Computed values

Task: estimate the transition-state theory on r2SCAN+rVV10 result for the reaction [C4H10O3P]H* + Hf(NMe2)4 → [C4H10O3P]Hf(NMe2)3* + HNMe2 (Hf(NMe2)4 = tetrakis(dimethylamido)hafnium) at a full inhibitor layer of butylphosphonic acid (bound by BuPO3H2 + OH* → PC4H10O3* + H2O; 3.4 per nm²) on amorphous TiO2 with 4.1 OH per nm² (1.46 nm² cell, gas at 10 Pa) (remark: not checked against measurements; from a constrained structure, not a true saddle; one patch of a glass that a learned potential made; the separated products may be too high; with estimated vibrations).
Answer: lg(r_net / s⁻¹) per site, competing pathways excluded, T = 150 °C 4.1, lg(r_net / s⁻¹) per site, competing pathways excluded, T = 250 °C 3.7 and lg(r_net / s⁻¹) per site, competing pathways excluded, T = 350 °C 2.4